Simulation summary

Ga4SSeTe2 (P3m1, No. 156) by DFT (r2SCAN) (remark: doubtful: it includes the strain energy of another functional's geometry) → formation energy from the elements -0.52 eV/atom
wurtzite gallium arsenide, (10-10)-oriented surface, thickness t = 13.9 Å by PBE+D3(BJ) → theoretical Eg^dir 0.826 eV; vs experimental value: bulk GaAs (sphalerite, F-43m): band gap 1.42 eV (298 K)
Ge2OSe7Sn2, nanosheet by PW91 (remark: doubtful: it includes the strain energy of another functional's geometry) → mixing energy relative to isostructural SnGeO4 and SnGeSe4 sheets 79.39 meV per atom
C3In6STe2 (Cm, No. 8) by DFT (PBE) → mean separation ⟨d⟩ between tellurium and its 4 closest neighbors 2.895 Å, mean separation ⟨d⟩ between sulfur and its 4 closest neighbors 2.755 Å
SbScSeTe2 (R3m, No. 160) by DFT (LDA) → theoretical band gap Eg 0.81 eV
rock-salt calcium selenide, (001)-oriented surface, thickness t = 5.9 Å by HSE06@PBE → theoretical Eg^dir 3.575 eV; vs experimental value: bulk CaSe (NaCl structure, Fm-3m): smallest direct gap 4.9 eV (2 K, at X)
As3Ga2In2P (Pmm2, No. 25) by DFT (PBE) → volume per atom 25.8 A^3/atom
O2PbSn (P4mm, No. 99), nanosheet, 2L by DFT (r2SCAN) (remark: doubtful) → CBM depth below vacuum 4.42 eV
As2SSe2, nanosheet by HSEsol → CBM depth below vacuum 3.51 eV
Cd2SSe (P3m1, No. 156), neutral vacancy on the Cd sublattice (next to 3 S and 1 Se), 36 atoms per supercell by DFT (PBEsol) → mean outward relaxation of the nearest neighbours around the defect -0.118 Å, greatest distance moved by any host atom 0.289 Å
Ge3Ni2Pt2Si (Pm, No. 6), Zn-on-Pt substitution (next to 5 Ge, 4 Ni and 1 Si), 1/8 substitution by DFT (r2SCAN) → a 5.463 Å, cell length b 3.591 Å, c lattice constant 5.975 Å, mean dopant–neighbour distance over the 10 closest atoms 2.633 Å, lattice volume change on a per-atom basis -0.054 %
Zn4SO3 (P-43m), N substituting for O, 1 in 12 by revPBE+D3 → M_tot per cell 1 μB, highest spin magnetic moment among all atomic sites 0.429 μB
CaHf2MgP4 (P4/mmm, No. 123), neutral Ca self-interstitial, 32-site supercell, all Δμ = 0 relative to the elemental phases by DFT (PBEsol) (remark: doubtful: it includes the strain energy of another functional's geometry) → formation energy E_f 0.55 eV
zinc-blende GaN (F-43m), neutral Ga vacancy, 32-atom cell by PBE+D3(BJ) → M_tot per cell 3 μB, highest spin magnetic moment among all atomic sites 0.227 μB
GaIn2Se4, neutral vacancy on the In sublattice (4-fold site) in a sheet, 28 atoms per supercell by DFT (PBEsol) (remark: doubtful) → workfunction 5.10 eV
TaWMo2N4 (P3m1), neutral N vacancy (next to 1 Mo and 3 Ta), 32-atom cell by DFT (PBE) → density of electronic states g(E) within roughly 0.4 eV on either side of the Fermi level 0.602 states/eV per atom
Cs2FI (R-3m), (11-20) surface, 9.6 Å film by HSE06@PBE → IP 5.85 eV
Cs6CuAgO2 (P-6m2) by PBE0 → theoretical band gap Eg 3.03 eV
TiGeSi (Fdd2), (010) surface, 4.3 Å film by rev-vdW-DF2 (remark: doubtful: it includes the strain energy of another functional's geometry) → γ_surf 1.71 J m-2
Co3RuSi8 (Pm-3m, No. 221) by DFT (PBEsol) → density of electronic states g(E) within roughly 0.4 eV on either side of the Fermi level 0.404 states/eV per atom, arithmetic mean of the Voigt and Reuss shear moduli 52.34 GPa, Hill Young's modulus EH 144.0 GPa, max. Γ phonon freq. (computed cell) 446.3 cm-1
CSi3 (P3m1, No. 156) by DFT (r2SCAN) → formation energy from the elements 0.28 eV/atom
BaSrHgBi2 (Ima2) by DFT (PBE) (remark: doubtful: it includes the strain energy of another functional's geometry) → energy of mixing ΔE_mix (reference states: Ba2HgBi2 and Sr2HgBi2, both in space group Ibam) 7.843 meV per atom
Ta2Ti2PN3 (I4/mmm) by SevenNet-0 (machine-learned potential) (remark: doubtful: the cell and its end members may not have kept one structure) → energy of mixing ΔE_mix (reference states: TaTiN2 and TaTiP2, both in space group P4/mmm) 210.4 meV per atom
O5TaV (P2_1/m, No. 11), (010)-oriented surface, thickness t = 7.4 Å by DFT (r2SCAN) → mean distance to the closest neighbouring atom 1.770 Å, slab thickness between the outermost nuclei 6.278 Å, shortest interatomic distance 1.610 Å